{"formula": "Hf0.65Zr0.35Se3", "sg": "P21/m", "case": "random substitutional alloy", "xc": "r2SCAN+rVV10", "volume [Å³/atom]": 23.8}